First-principles data

At the HSE06 hybrid DFT level, a Si dangling bond (backed by two Si and one Ge, a centre of the Pb family) with Sb in place of the Si near the interface of SiO2 on Si0.75Ge0.25(001) strained to Si (0.9 Å into the Si0.75Ge0.25 from interface 1) (remark: one site in one model; shallow levels aren't counted) shows a defect charge q stable over the whole Si₀.₇₅Ge₀.₂₅ bandgap of 0.00 e.